Calculated properties

Crystal & Space group & System & Functional & Specific surface energy [J/m2] \\
\hline
Pt2Mo-type VNi2 & Immm & (110) surface, 10.2 Å film & SevenNet-l3i5 (machine-learned potential) & 1.78 \\
ordered Ga$_{0.5}$Al$_{0.5}$P (110) & I-42d & film thickness 3.9 Å & PET-OMat-S (machine-learned potential) & 0.65 \\